Computed values

| Formula | Symmetry | System | Functional | Remark | Result |
|---|---|---|---|---|---|
| clean (110) surface of RuAl | - | O atom (in OH; bonded to H, and to Al and 2 Ru of the surface; one of 2 alike) of reacted H2O2 (split into 2 × OH (on Al and Ru)), coverage 1.00 × 10¹⁴ cm⁻² | PBEsol ΔSCF on r²SCAN+rVV10 geometries | its lab check passed, but had no case like this; other products may be lower | O 1s BE (vs. E_F, one-point calibration to experiment) 532.38 eV |
| dissociation of adsorbed CH3CHCHC into adsorbed CH2CHCHC and H on Ir(211) | - | - | non-spin-polarized r²SCAN+rVV10//rev-vdW-DF2 in VASP | the same calculation in rev-vdW-DF2 missed its lab check; these minima needn't be the lowest | forward barrier height from the neighbouring reactant-side minimum to the transition state 0.434 eV; E_a,rev from the local minimum directly following the TS 0.873 eV |
| bare Si(100), with buckled dimers (p(2×2)) versus amorphous Si2N2O with 1.7 NH2, 3.4 OH and 3.4 NH per nm² | - | initial uptake of GeH4 with no inhibitor, gas-phase precursor at a pressure of 10 Pa | transition-state theory on rev-vdW-DF2//r²SCAN+rVV10 (no better than guessing on published processes) | this method missed its lab check on sticking probabilities; first steps on ideal surfaces, not a film's selectivity; one patch of a glass that a learned potential made; the slab has a lower form; this approach missed its lab check on selectivity; uptake on bare Si may be too low | log10 R_uptake(bare Si) − log10 R_uptake(Si2N2O) at 400 °C 10.0; log10 R_uptake(bare Si) − log10 R_uptake(Si2N2O) at 500 °C 8.7; log10 R_uptake(bare Si) − log10 R_uptake(Si2N2O) at 600 °C 6.9 |
| reaction Zn(N(CH3)2)(C2H5)* → Zn(N(CH3)2)* + C2H5* on W(110) | - | - | rev-vdW-DF2 | this method puts whole depositions too far uphill | energy change of the surface reaction, each species adsorbed on its own -0.74 eV |
| the gas-phase dissociative ionization e⁻ + C2F3 → CF2C⁺ + F + 2 e⁻ | - | parent molecule: trifluorovinyl radical | B2GP-PLYP-D3(BJ)//ωB97X-D3(BJ) | not checked against measurements | thermodynamic threshold energy at 0 K 15.24 eV |
| wurtzite gallium mononitride | P6_3mc | Rh_Ga | HSE06 | - | nearest-neighbour distance d_NN of Rh (neighbour: N), charge -1 2.11 angstrom; displacement of Rh from the lattice site in charge state -1 0.03 angstrom |
| an isolated pair of neutral F and Co atoms | - | lowest electronic state found, relative to the separate atoms | scalar-relativistic r²SCAN | not checked against measurements | pair potential V(r) at r = 0.125 Å 11665.5 eV; pair potential V(r) at r = 0.15 Å 8420.0 eV; pair potential V(r) at r = 0.2 Å 4771.8 eV; pair potential V(r) at r = 0.25 Å 2964.8 eV; pair potential V(r) at r = 0.3 Å 1982.5 eV; pair potential V(r) at r = 0.35 Å 1384.2 eV |
| bare Mo(110) | - | reaction EtSH → C2H5S* + H* (by C-H scission; EtSH = ethanethiol), 1.12 nm² cell, gas at 10 Pa | transition-state theory on r²SCAN+rVV10 | this method missed its lab check on sticking probabilities; with estimated vibrations | log10 of the pre-exponential factor for the reaction from the adsorbed state in s⁻¹ at 250 °C 13.3; log10 of the forward rate constant from the adsorbed state (s⁻¹) at 250 °C 6.9 |
| gas-phase reaction In(NEt2) → InH + EtN=CHMe | - | - | PBE0-D3(BJ) | not checked against measurements; the saddle lies below the separated products | enthalpy of activation at 298 K (one step) 118.0 kJ/mol; one-step activation entropy at 298 K and 1 bar 12 J/(mol K) |
| gaseous tetrakis(ethylmethylamido)hafnium (Hf(NEtMe)4) | - | Hf atom (bonded to 4 N), molecule in isolation | RPBE ΔSCF on r²SCAN+rVV10 geometries | its lab check passed, but lacked some of these elements; less sure for a transition metal in a compound | ΔBE(Hf 4f7/2) vs. gas-phase HfCl4 (reference Hf bonded to 4 Cl) -3.98 eV |
| interstitial O in amorphous In-Ga-Zn oxide (In:Ga:Zn = 2:1:3) | - | at a site where it rests at charge 0 as a peroxide ion, with O bonded to Zn at 1.99 Å, Zn at 2.01 Å, Zn at 2.41 Å, and O bonded to Zn at 2.05 Å, Zn at 2.18 Å, In at 2.27 Å, Fermi level at the conduction band minimum, against ½O2 | r2SCAN | a learned potential made the glass; not checked against measurements, and a related check on crystals missed; one site in one model; includes a lasting rearrangement of the glass | ΔE_f (charge 0) 0.71 eV; ΔE_f (charge -2) -0.06 eV |
| V_O+2H complex in a-InGaO (In:Ga = 2:1) | - | avg. over sites | DD-PBE0 + transition-state theory with r²SCAN prefactors | a learned potential made the glass; not checked against measurements; in r2SCAN it would probably ionise first at most sites | common logarithm of the jump frequency in s⁻¹ for the lowest-barrier H migration step among metal cations, charge state 0, at 100 °C 0.8; common logarithm of the jump frequency in s⁻¹ for the lowest-barrier H migration step among metal cations, charge state 0, at 250 °C 4.3; common logarithm of the jump frequency in s⁻¹ for the lowest-barrier H migration step among metal cations, charge state 0, at 400 °C 6.3 |
| dissociation step CHC(ad) → CH(ad) + C(ad) on C49-TiSi2(021) with silicon termination (unit cell with a < c < b) | - | - | rev-vdW-DF2 | this method missed its lab check | barrier height from the adsorbed reactant to the transition state 0.79 eV |
| amorphous SiO2 with 4.1 OH per nm² | - | reaction [C2H5O]* + MoO2Cl2 → Cl* + [C2H5O]MoO2Cl at a full inhibitor layer of ethanol (bound by EtOH + OH* → C2H5O* + H2O; 3.4 per nm²), less one molecule per cell,, 1.45 nm² cell | optB88-vdW//r²SCAN+rVV10 | not checked against measurements; one patch of a glass that a learned potential made; the slab has a lower form | ΔE‡ relative to the separated reactants 0.48 eV; transition-state energy relative to the adsorbed state 1.21 eV; adsorbed-product state energy with respect to the isolated reactants -0.09 eV; reaction energy including product desorption, relative to the separated reactants 0.47 eV |
| gas-phase EI fragmentation Hf(SH) + e⁻ → [SH]⁺ + Hf + 2e⁻ | - | - | PBE0-D3(BJ)//ωB97X-D3(BJ) | not checked against measurements; an atom's spin-orbit lowering may be too small; the neutral has a lower form | thermodynamic threshold energy at 0 K 14.14 eV |
| amorphous SiOCN with 11 at.% H (Si40O40N18C10H14 model) | - | reaction Si-O + H2 → Si-H + H-O of one molecule with one Si-O bond, local environment of one typical 1.63 Å bond: 2 O, 1 N and 1 C around the attacked Si, 2 Si around the departing O, with a 126° bond angle at the latter | r²SCAN on r²SCAN+rVV10 geometries | the same calculation in r2SCAN+rVV10 missed its lab check on reaction energies; the glass is a bond-switching model; the attacked bond doesn't fully break | reaction energy relative to the gas-phase molecule and the pristine glass (negative = exothermic) 2.21 eV |
| near-interfacial V_O defect with one H atom added, a-Al2O3 on a-InGaZn4O7 | - | within non-crystalline InGaZn4O7, 1.0 Å from interface no. 1 | r2SCAN | one site in one model; shallow levels aren't counted; the passivant doesn't stay bonded at the defect; includes a wider rearrangement of the stack; its depth differs with its charge | stable charge q between the valence and conduction band edges of a-InGaZn4O7 3 e |
| amorphous phase of In-Ga-Zn-O with 2:2:1 cation stoichiometry | - | O atom (bonded to 2 In, 1 Ga and 1 Zn; 3.61 Å from the defect) at interstitial H (charge -1; as a hydroxyl; nearest metals Zn at 2.3 Å, Zn at 2.4 Å, Ga at 2.7 Å, Zn at 2.7 Å and Ga at 2.7 Å) | r2SCAN | such values missed their lab check; a learned potential made the glass; the structure isn't a minimum in HSE06; metals trap two of the electrons, and in HSE06 such forms are almost never as stable as charge +1 | ¹⁷O quadrupole coupling constant (C_Q) -1.84 MHz; quadrupole asymmetry parameter η 0.44 |
| N on O's site in amorphous Ga-Zn oxide (Ga:Zn = 5:1) | - | at an O site originally bonded to Ga at 1.90 Å, Ga at 1.92 Å, Zn at 2.01 Å, Zn at 2.12 Å, Fermi level at the conduction band minimum, against ½N2 and ½O2 | DD-PBE0 | a learned potential made the glass; not checked against measurements, and a related check on crystals missed; a single hole may be bound too weakly; one site in one model | ΔE_f (charge 0) 4.95 eV |
| Ti-alloyed polar Pca2₁ ZrO2 with Ti on 12.5% of cation sites | - | biaxially strained (+2%) (111) film, one Zr28Ti4O64 special quasi-random supercell, monodomain state, direction 1 the long axis and direction 3 the polar axis, with P measured from fluorite | r²SCAN+rVV10 | not checked against measurements; the polar phase is strongly distorted | elastic constant C11 208 GPa; elastic constant C22 350 GPa; elastic constant C33 351 GPa; elastic constant C23 107 GPa; elastic constant C13 43 GPa; elastic constant C12 72 GPa |
| amorphous InGaZnO4 (a-InGaZnO4) | - | O atom (bonded to 1 In, 1 Ga and 1 Zn; to 1 In, 1 Ga and 2 Zn without the defect; 3.54 Å from the defect) at interstitial H (charge -1; as a hydroxyl; nearest metals Zn at 2.4 Å, Ga at 2.4 Å, Zn at 2.5 Å, In at 2.7 Å and In at 2.8 Å) | LAK on r²SCAN geometries | such values missed their lab check; a learned potential made the glass; metals trap two of the electrons, and in HSE06 such forms are almost never as stable as charge +1 | ¹⁷O quadrupole coupling constant (C_Q) 4.35 MHz |
| free-standing (001) slab of polar orthorhombic (Pca21) ZrO2 with 3 cation layers | - | polar c axis, 1 O²⁻ moved from the negative face to the positive face per 1×2 surface supercell of 53 Å² | r²SCAN on r²SCAN+rVV10 geometries | not checked against measurements; it may have no barrier to the lower form; only metastable | specific surface energy (mean of both faces) 1.88 J m-2; E − E(bulk monoclinic P21/c) 1096.4 meV per cation; vacuum-level shift on going from the negatively to the positively polarised face 0.69 eV |
| Ru2Al3 | I4/mmm | interstitial F | PBEsol + defect scattering theory | not checked against measurements | direction-averaged residual resistivity per atomic percent in the dilute limit 42.0 μΩ cm per at.% |
| H at the Al Σ3 (112)[1-10] symmetric tilt GB (fcc) | - | A = 0.78 nm² per solute | PBEsol | only its sign in r2SCAN was checked against measurements | ΔW_sep per solute atom (Rice-Wang), solute at the most stable site of either fracture surface, negative for embrittlement -0.42 eV |